Calculated properties

Crystal & Symmetry & Functional & Result \\
\hline
C$_{8}$H$_{5}$CuN$_{2}$O$_{2}$ & P2$_{1}$/c & r²SCAN+rVV10 & average Bader volume of Cu 14.8 Å^3; average Bader volume of C 8.7 Å^3; average Bader volume of O 15.2 Å^3; average Bader volume of N 11.8 Å^3; average Bader volume of H 5.8 Å^3 \\
Mg$_{4}$In & I4/m & r²SCAN & average Bader volume of Mg 14.4 Å^3; average Bader volume of In 54.6 Å^3 \\
YbPb$_{3}$ & Pm$\bar{3}$m & r²SCAN & average Bader volume of Yb 18.9 Å^3; average Bader volume of Pb 32.1 Å^3 \\
La2YSb3 & C2/m & r²SCAN+rVV10 & average Bader volume of La 24.1 Å^3; average Bader volume of Y 17.5 Å^3; average Bader volume of Sb 44.2 Å^3 \\
BaPdPt$_{2}$Si$_{2}$ & P$\bar{3}$m1 & r²SCAN & average Bader volume of Ba 26.7 Å^3; average Bader volume of Pd 15.3 Å^3; average Bader volume of Pt 24.8 Å^3; average Bader volume of Si 13.3 Å^3 \\
Sr$_{8}$Bi$_{3}$AsI$_{4}$ & R$\bar{3}$m & r²SCAN+rVV10 & average Bader volume of Sr 22.0 Å^3; average Bader volume of Bi 58.8 Å^3; average Bader volume of As 49.9 Å^3; average Bader volume of I 55.8 Å^3 \\
La$_{3}$YSe$_{6}$ & R$\bar{3}$ & r²SCAN+rVV10 & average Bader volume of La 23.2 Å^3; average Bader volume of Y 15.0 Å^3; average Bader volume of Se 39.8 Å^3 \\
YRhGe$_{3}$ & Pmn2$_{1}$ & r²SCAN & average Bader volume of Y 15.7 Å^3; average Bader volume of Rh 20.4 Å^3; average Bader volume of Ge 20.1 Å^3 \\
Y$_{2}$TaMnSi$_{2}$ & P$\bar{4}$m2 & r²SCAN & average Bader volume of Y 17.1 Å^3; average Bader volume of Ta 17.5 Å^3; average Bader volume of Mn 14.4 Å^3; average Bader volume of Si 26.5 Å^3 \\
Sr4MgRu3O12 & Im-3m & r²SCAN & average Bader volume of Sr 15.8 Å^3; average Bader volume of Mg 4.3 Å^3; average Bader volume of Ru 9.6 Å^3; average Bader volume of O 12.3 Å^3 \\
MgGa3 & Pmm2 & r²SCAN & average Bader volume of Mg 6.5 Å^3; average Bader volume of Ga 22.2 Å^3 \\
KPaBr5 & C2/c & r²SCAN+rVV10 & average Bader volume of K 23.5 Å^3; average Bader volume of Pa 20.9 Å^3; average Bader volume of Br 41.5 Å^3 \\
NbAs & P-6m2 & r²SCAN & average Bader volume of Nb 15.2 Å^3; average Bader volume of As 20.0 Å^3 \\
TaWB2 & Pmc21 & r²SCAN & average Bader volume of Ta 11.8 Å^3; average Bader volume of W 13.8 Å^3; average Bader volume of B 8.7 Å^3 \\
CsAuSe$_{2}$S & C2/c & r²SCAN+rVV10 & average Bader volume of Cs 37.1 Å^3; average Bader volume of Au 28.6 Å^3; average Bader volume of Se 29.0 Å^3; average Bader volume of S 27.1 Å^3 \\
Sc$_{6}$AsSe$_{3}$ & P2$_{1}$/m & r²SCAN & average Bader volume of Sc 15.6 Å^3; average Bader volume of As 31.1 Å^3; average Bader volume of Se 30.2 Å^3 \\
Ba$_{2}$PdAl$_{7}$ & P$\bar{4}$m2 & r²SCAN & average Bader volume of Ba 26.4 Å^3; average Bader volume of Pd 28.4 Å^3; average Bader volume of Al 21.3 Å^3 \\
Co$_{4}$Pt & Imma & r²SCAN & average Bader volume of Co 10.4 Å^3; average Bader volume of Pt 17.6 Å^3 \\
Fr2PtBi2 & Cmcm & r²SCAN+rVV10 & average Bader volume of Fr 45.0 Å^3; average Bader volume of Pt 28.2 Å^3; average Bader volume of Bi 45.0 Å^3 \\
C$_{13}$H$_{17}$ClN$_{4}$O$_{3}$ & P$\bar{1}$ & r²SCAN+rVV10 & average Bader volume of C 8.7 Å^3; average Bader volume of H 5.5 Å^3; average Bader volume of O 15.9 Å^3; average Bader volume of N 10.7 Å^3; average Bader volume of Cl 34.1 Å^3 \\
La2Zn4GaGe3 & P-4m2 & r²SCAN & average Bader volume of La 22.8 Å^3; average Bader volume of Zn 15.8 Å^3; average Bader volume of Ga 19.3 Å^3; average Bader volume of Ge 22.8 Å^3 \\
Ca$_{2}$Ni$_{4}$PtAs$_{3}$ & P$\bar{4}$m2 & r²SCAN & average Bader volume of Ca 12.8 Å^3; average Bader volume of Ni 13.6 Å^3; average Bader volume of Pt 21.3 Å^3; average Bader volume of As 20.1 Å^3 \\
VNiGa & I4mm & r²SCAN & average Bader volume of V 11.0 Å^3; average Bader volume of Ni 13.0 Å^3; average Bader volume of Ga 13.8 Å^3 \\
Zr3PdPt2In2Ga & Amm2 & r²SCAN & average Bader volume of Zr 14.3 Å^3; average Bader volume of Pd 20.4 Å^3; average Bader volume of Pt 25.6 Å^3; average Bader volume of In 19.7 Å^3; average Bader volume of Ga 15.6 Å^3 \\
Ca2Ag2Au3 & C2/m & r²SCAN & average Bader volume of Ca 13.8 Å^3; average Bader volume of Ag 22.8 Å^3; average Bader volume of Au 26.0 Å^3 \\
Pu$_{2}$O(AsO$_{4}$)$_{2}$ & C222$_{1}$ & r²SCAN+U & average Bader volume of Pu 16.1 Å^3; average Bader volume of As 8.0 Å^3; average Bader volume of O 17.1 Å^3 \\
FrNp$_{2}$O$_{6}$ & P$\bar{1}$ & r²SCAN+U & average Bader volume of Fr 45.8 Å^3; average Bader volume of Np 15.0 Å^3; average Bader volume of O 16.8 Å^3 \\
Tl$_{3}$Ca$_{2}$NpSe$_{6}$ & C2/m & r²SCAN+rVV10 & average Bader volume of Tl 30.3 Å^3; average Bader volume of Ca 14.1 Å^3; average Bader volume of Np 19.6 Å^3; average Bader volume of Se 34.3 Å^3 \\
ScPtAl4Ge2 & R-3m & r²SCAN & average Bader volume of Sc 12.2 Å^3; average Bader volume of Pt 39.3 Å^3; average Bader volume of Al 7.5 Å^3; average Bader volume of Ge 33.5 Å^3 \\
Y$_{3}$Ni$_{7}$B$_{2}$ & R$\bar{3}$m & r²SCAN & average Bader volume of Y 14.3 Å^3; average Bader volume of Ni 14.0 Å^3; average Bader volume of B 8.2 Å^3 \\
SrGa$_{2}$Al$_{2}$ & P4/nmm & r²SCAN & average Bader volume of Sr 19.3 Å^3; average Bader volume of Ga 29.0 Å^3; average Bader volume of Al 14.4 Å^3 \\
Hf$_{2}$PtAg$_{3}$ & P4mm & r²SCAN & average Bader volume of Hf 13.9 Å^3; average Bader volume of Pt 22.3 Å^3; average Bader volume of Ag 19.4 Å^3 \\